low-cristobalite SiO$_{2}$ (101) facet terminated by single silanols at 4.9/nm², Al atom (bonded to 3 Cl, and to O of the surface) of intact adsorbed AlCl3, adsorbed at an areal density of 0.61/nm² by r²SCAN ΔSCF on r²SCAN+rVV10 geometries (remark: its lab check passed, but had no case like this; its calibration, in a metal, may not carry over) -> Al 2p3/2 binding energy (referenced to the vacuum level of the adsorbate-free surface, calibrated to one measured line) 81.06 eV
amorphous InGaZnO4, O atom (bonded to 1 In, 1 Ga and 1 Zn; 2.91 Å from the defect) at interstitial H (charge -1; as H on metal; nearest metals Zn at 1.7 Å, In at 1.9 Å, Zn at 2.6 Å, Zn at 3.4 Å and Ga at 3.4 Å) by r²SCAN (remark: not checked against measurements; a learned potential made the glass; usually not the lowest form at this charge; without the cell's charged background, about 0.2 eV higher per unit of positive charge; with the core hole its sign may differ) -> O 1s binding energy shift in the initial-state approximation, relative to the O mean in the pristine film -0.08 eV, O 1s BE shift (initial state only, same atom, defective minus pristine) -0.10 eV